Simulation summary

Ba3Mn2PtO9 [R-3m], (10-11) surface, ending in Ba over O, from the bulk band edges by r²SCAN+U -> ionization potential (IP) 4.83 eV
Sc7V9O24 [P1], (010) surface, ending in Sc over V2O5, from the bulk band edges by r²SCAN+U -> ionization potential (IP) 3.70 eV
(110) cubic magnesium dioxide surface, terminated by O over Mg2O2, from the bulk band edges by r2SCAN -> ionization potential (IP) 6.47 eV
(010) mullite-type Al2Ga2Bi2O9 surface, terminated by Bi (out of BiGa) over 2 O, Ga (out of BiGa) and O, from the bulk band edges by r2SCAN -> ionization potential (IP) 6.16 eV